Computed values

Hf2CrN3 (001) surface (I4/mmm, tetragonal), film thickness 13.1 Å by HSEsol -> largest atomic spin magnetic moment 3.044 Bohr magnetons